[DFT-r2SCAN] tetragonal BaCoRhAs2 (I-4m2, no. 119): electronic density of states near the Fermi level (within about 0.4 eV) = 0.738 states/eV per atom
[optB88-vdW] YScC3N6 (P21/m), 2 + 2 superlattice (remark: doubtful: it includes the strain energy of another functional's geometry): enthalpy of formation = -0.90 eV atom⁻¹
[DFT-PBEsol] orthorhombic Hf2TaNbSi2 (Pma2, no. 28), SL with (m, n) = (1, 1): electronic density of states near the Fermi level (within about 0.4 eV) = 0.531 states/eV per atom
[RPA@r2SCAN] tetragonal ZrNi2Si2 (I4/mmm, no. 139): enthalpy of formation = -0.75 eV atom⁻¹